Computed values

crystal, symmetry, system, theory, bond length H-C (at the defect) [Å]
C, Fd-3m, "Sn on C's site next to interstitial H, charge +1, nearly C3v symmetry", PBEsol at r²SCAN's lattice, 1.060